Crystal  Space group  System  Functional  Remark  Result
IrAsTe  Pca2₁  -2.25% strain along [010], no Poisson relaxation  mBJ  doubtful  reciprocal of the direction-averaged inverse hole effective mass 0.346 m_0
Hf₂V₂C₃  C2/m  -  DFT (r2SCAN)  -  lattice parameter a 10.69 Å; length of lattice vector b 3.150 Å; c lattice constant 5.255 Å; mass density 9.745 g/cc; average nearest-neighbor distance 2.086 Å; cell angle beta (conventional cell) 107.5 degrees
WGa₁₂  Im-3  -  SevenNet-l3i5 (machine-learned potential)  -  ΔEf 0.0 eV/atom
InGa₄AlN₆  P3  -  WC  -  reciprocal of the direction-averaged inverse hole effective mass 0.423 m_0
HfNbMoS₆  R3  -  rVV10  not the ground state  net spin moment 0.2 μB/atom
D022 ZrAl₃  -  -  OFR2  -  mean density of states in a window of roughly ±0.2 eV centred on EF 0.340 states/eV per atom; mean Fermi velocity ⟨vF⟩ 6.004 10⁵ m/s
KBa₂O₆I  R-3  ε_[11-20] = +0.8%, uniaxial  hybrid DFT (HSE06)  -  mass density 5.446 g/cc; average nearest-neighbor distance 2.106 Å
Cs₃Rb₂CuBiSb  R3m  P = 4 GPa  hybrid DFT (HSE06)  -  electron effective mass 0.47 m_0